Simulation summary

We ran r2SCAN on CsCO₂N₅ (C2/c, no. 15) and found that its mean Bader basin volume (Cs) is 37.9 Å³, its mean Bader basin volume (C) is 6.1 Å³, its mean Bader basin volume (O) is 15.8 Å³ and its mean Bader basin volume (N) is 13.1 Å³. We ran r2SCAN on Ca2IrO4 (Pbca) and found that its mean Bader basin volume (Ca) is 11.8 Å³, its mean Bader basin volume (Ir) is 12.1 Å³ and its mean Bader basin volume (O) is 13.1 Å³. When KIn₅Br₆ (C2/m, no. 12) is calculated with r2SCAN+rVV10, the mean Bader basin volume (K) is 21.4 Å³, the mean Bader basin volume (In) is 31.7 Å³ and the mean Bader basin volume (Br) is 40.4 Å³. When ordered Mg₀.₂Zn₀.₈Pt (P4/mmm, no. 123) is calculated with r2SCAN, the mean Bader basin volume (Mg) is 5.2 Å³, the mean Bader basin volume (Pt) is 19.7 Å³ and the mean Bader basin volume (Zn) is 10.1 Å³.